1. MoNbS4, 2D sheet, both in-plane lattice constants changed by -2%: LDA density of states within about 0.2 eV of the Fermi level 0.578 states/eV per atom, energy relative to the unstrained cell 13.35 meV/atom, mean in-plane stress, positive in tension -3.251 N/m
2. As2Cl2CrV (space group P-6m2), +1% uniaxial strain parallel to [11-20]: rev-vdW-DF2 (remark: doubtful) net moment 0.07 μB per atom
3. ordered Al1.5Ga0.5S3 (space group R3): PBEsol hole mass (harmonic mean over directions) 0.624 m_e
4. AlBi2O6Ru (space group P4/mmm): revPBE calculated band gap 0.00 eV
5. ordered Ca0.5Sr0.5O (space group P4/mmm): PBE (remark: doubtful: it includes the strain energy of another functional's geometry) energy of formation -2.76 eV per atom
6. FeNiO2 (space group P3m1), (0001) plane strained biaxially by -3.6%, remaining dimensions unchanged: SevenNet-0 (machine-learned potential) energy relative to the unstrained cell 21.19 meV/atom, mean in-plane stress, positive in tension -8.670 GPa
7. AgLiS (space group Cmcm), -2% biaxial strain in the (010) plane: LDA volume 16.7 Å³ per atom
8. CuIr4Pd (space group P4/mmm): MACE-MPA-0 (machine-learned potential) volume 16.9 Å³ per atom